The etch step *NbOF + *F → NbOF2(g) (the Nb is an adatom, and takes F from the terrace) on Nb(110) with 0.8×10¹⁴ cm⁻² F adsorbed on the terrace (A = 1.23 nm² per surface cell) was studied in r²SCAN+rVV10 (remark: not checked against measurements; the open-shell product is less sure), where its net reaction energy after product desorption equals 5.00 eV and its product desorption energy equals 4.42 eV.
The reaction [C4H10O3P]H* + MoO2Cl2 → [C4H10O3P]MoO2Cl* + HCl at a full inhibitor layer of butylphosphonic acid (bound by BuPO3H2 + OH* → PC4H10O3* + H2O; 4.5 per nm²) on monoclinic ZrO₂(1̄11), hydroxylated (4.5 bridging OH per nm²) (slab cell with a surface area of 1.33 nm²) was studied in optB88-vdW//r²SCAN+rVV10 (remark: not checked against measurements; a chelated product may be lower; the reference layer relaxed to a lower form), where its ΔE_rxn (separated reactants → adsorbed products) equals -0.39 eV.
Within RPBE//r²SCAN+rVV10, the reaction Sb (adatom) + P (top layer) → Sb (top layer) + P (adatom) (an adatom's exchange into the top layer) on clean InP(110) (1.47 nm² cell) (remark: not checked against measurements) is found to have a ΔrE of 0.74 eV.
Within rev-vdW-DF2//r²SCAN+rVV10, the reaction O-H* + HfCp2Cl2 → O-Hf(C5H5)Cl2* + CpH (HfCp2Cl2 = dichlorobis(cyclopentadienyl)hafnium) on amorphous SiO2 with 4.1 OH per nm² (1.45 nm² cell) (remark: not checked against measurements; includes a surface proton's move; one patch of a glass that a learned potential made; the slab has a lower form) is found to have a ΔE_rxn (separated reactants → adsorbed products) of -0.97 eV, an overall energy change of reaction from isolated reactants to isolated products of -0.67 eV and a desorption energy of the gaseous by-product of 0.30 eV.
the reaction Rh(cod)* → Rh* + cod* on Rh(211) (cod: 1,5-cyclooctadiene) was studied in rev-vdW-DF2 (remark: this method puts whole depositions too far uphill), where its reaction energy with each species adsorbed separately equals 0.19 eV.
the reaction CH3F* → CH3* + F* on Si-terminated IrSi(011) (axes b < a < c) was studied in RPBE//rev-vdW-DF2 (remark: not checked against measurements), where its reaction energy with each species adsorbed separately equals -2.65 eV.
The reaction Si-Si + NH3 → Si-NH2 + H-Si of one molecule with one Si-Si bond in a-SiOₓ (x = 1.5, Si₄₄O₆₆ model) (cleaving one typical 2.33 Å bond, attacked Si center with 3 O and 1 Si ligands, leaving Si with 1 O and 3 Si, angles to the bond at the leaving atom 104°, 108° and 114°) was studied in r²SCAN on r²SCAN+rVV10 geometries (remark: the same calculation in r2SCAN+rVV10 missed its lab check on reaction energies; the glass is a bond-switching model), where its E(product) − E(empty glass) − E(free molecule) equals 0.35 eV.
Within optB88-vdW//r²SCAN+rVV10, the reaction [C2H2N3]H* + Hf(NMe2)4 → [C2H2N3]Hf(NMe2)3* + HNMe2 (Hf(NMe2)4 = tetrakis(dimethylamido)hafnium) at a full inhibitor layer of 1,2,4-triazole (bound by triazole → C2H3N3*; 3.8 per nm²), less one molecule per cell, on clean Ru(0001) (slab cell with a surface area of 1.57 nm²) (remark: not checked against measurements; the separated products may be too high) is found to have an overall energy change of reaction from isolated reactants to isolated products of -1.49 eV.
Within rev-vdW-DF2, splitting of chemisorbed Al(CH₃)₂BrCl into adsorbed Al(CH₃)₂Cl and a bromine adatom on Al-terminated Al₃Ti(110) (remark: this method puts whole depositions too far uphill; an adsorbate has partly split) is found to have a reaction energy with each species adsorbed separately of 0.06 eV.
Within optB88-vdW//r²SCAN+rVV10, the reaction SiH2(NEt2)2 → SiH2(NEt2)* + NEt2* (SiH2(NEt2)2 = bis(diethylamino)silane) at a full inhibitor layer of (dimethylamino)trimethylsilane (bound by SiMe3(NMe2) → SiC5H14N* + ½ H2; 2.0 per nm²) on clean W(110) (slab cell with a surface area of 1.48 nm²) (remark: not checked against measurements; other bonds change too; the inhibitors move aside, over an unknown barrier) is found to have a ΔE_rxn (separated reactants → adsorbed products) of -1.27 eV.
Within rev-vdW-DF2, the splitting of SiClN(CH₃)₂* into N(CH₃)₂* and SiCl* on the NiSi₂(111) surface with silicon as the outermost layer (remark: not checked against measurements) is found to have a reaction energy with each species adsorbed separately of 0.27 eV.
Within r²SCAN+rVV10//rev-vdW-DF2, RhCl(CO)₂* + AlH₃* → AlH₃Cl* + Rh(CO)₂* on RhAl(110) (Al/Rh termination) (remark: this method puts whole depositions too far uphill) is found to have a reaction energy with each species adsorbed separately of -0.92 eV.
Within optB88-vdW//rev-vdW-DF2, the reaction Mo((CH3)3CN)2* + O* → Mo(CH3C(CH2)(CH3)N)((CH3)3CN)* + OH* on Mo(321) (remark: this method puts whole depositions too far uphill) is found to have a reaction energy with each species adsorbed separately of -0.18 eV.
The reaction O-H* + Hf(NMe2)4 → O-Hf(NMe2)3* + HNMe2 (Hf(NMe2)4 = tetrakis(dimethylamido)hafnium) at a full inhibitor layer of pyrrole (bound by pyrrole + OH* → C4H4N* + H2O; 3.3 per nm²), less one molecule per cell, on a-HfO₂ (6.7 OH/nm²) (slab cell with a surface area of 1.19 nm²) was studied in HSE06-D3(BJ)//r²SCAN+rVV10 (remark: not checked against measurements; one patch of a glass that a learned potential made), where its ΔE_rxn (separated reactants → adsorbed products) equals -2.50 eV and its overall energy change of reaction from isolated reactants to isolated products equals -1.14 eV.
Within rev-vdW-DF2, the reaction H2* + Cl* → HCl* + H* on Si-terminated hexagonal MoSi2(10-11) (remark: not checked against measurements) is found to have a reaction energy with each species adsorbed separately of 0.69 eV.
the reaction HCO* → CO* + H* on Mo/N-terminated β-Mo2N(001) was studied in RPBE//rev-vdW-DF2 (remark: not checked against measurements), where its reaction energy with each species adsorbed separately equals -0.23 eV.
Within RPBE//r²SCAN+rVV10, the reaction C5H13O2Si* → C3H7* + C2H6O2Si* at a full inhibitor layer of trimethoxy(propyl)silane (bound by Si(nPr)(OMe)3 → SiC5H13O2* + CH3O*; 1.7 per nm²) on clean TiN(100) surface (slab cell with a surface area of 1.78 nm²) (remark: r2SCAN+rVV10 missed its lab check on layers' densities and losses; the products may lie far above their lowest places) is found to have a heat of reaction at the DFT energy level (ΔE), to adsorbed products of 1.61 eV.
Within r²SCAN+rVV10, the reaction Si-Si + H2 → Si-H + H-Si of one molecule with one Si-Si bond in amorphous hydrogenated silicon carbide (a-SiC:H) containing 42 at.% hydrogen (Si₄₀C₄₄H₆₀ model) (single site chosen for a low-energy TS: bond length 2.4 Å, Si under attack bound to 3 C and 1 Si, departing Si bound to 3 C and 1 Si with angles of 96°, 101° and 118° to that bond) (remark: this method missed its lab check on reaction energies; the glass is a bond-switching model) is found to have an E(product) − E(empty glass) − E(free molecule) of 0.33 eV.
the reaction AlCpCl* → Al(Cp)* + Cl* on Al-terminated γ-TiAl(110) was studied in optB88-vdW//rev-vdW-DF2 (remark: this method puts whole depositions too far uphill), where its reaction energy with each species adsorbed separately equals 0.28 eV.
Within HSE06-D3(BJ)//r²SCAN+rVV10, the reaction Cl* + H* → HCl(g) (recombinative desorption) at two neighbouring rebonded atoms at a step's foot (Ge-Cl and Ge-H) on Si(001)-(2×1) with SB steps having rebonded edges and Cl passivation away from the reaction site (lateral cell area of 4.73 nm²) (remark: not checked against measurements; a state with two lone dangling bonds may have a lower, spin-polarized form) is found to have a reaction energy including product desorption of 2.32 eV, a reaction energy ΔE before by-product desorption, products adsorbed of 1.82 eV and a desorption energy of the gaseous product of 0.50 eV.
the splitting of CH₃NH* into CH₃* and NH* on the Mo₃Si(110) surface with silicon as the outermost layer was studied in RPBE//rev-vdW-DF2 (remark: not checked against measurements), where its reaction energy with each species adsorbed separately equals -0.16 eV.
Within r²SCAN+rVV10//rev-vdW-DF2, the reaction SiCl2I2* → SiCl2I* + I* on Ru/Si-terminated CsCl-type RuSi(110) (remark: not checked against measurements) is found to have a reaction energy with each species adsorbed separately of -1.87 eV.
Within RPBE//r²SCAN+rVV10, the etch step *AlF2 + HF(g) → *AlF2-F + H (on 1 O) (HF splitting its H-F bond; once the site has reacted with 2 HF) on Al₂O₃(0001) (α phase, bare surface) (A = 1.37 nm² per surface cell) (remark: not checked against measurements) is found to have a reaction energy referenced to the separated reactants of -2.92 eV.
Within r²SCAN on r²SCAN+rVV10 geometries, the reaction Si-C + NH3 → Si-NH2 + H-C of one molecule with one Si-C bond in hydrogenated amorphous silicon carbonitride (SiCN:H) with 39% H (modelled as Si36N22C28H54) (mean over 3 typical bonds) (remark: the same calculation in r2SCAN+rVV10 missed its lab check on reaction energies; the glass is a bond-switching model) is found to have an E(product) − E(empty glass) − E(free molecule) of 1.73 eV.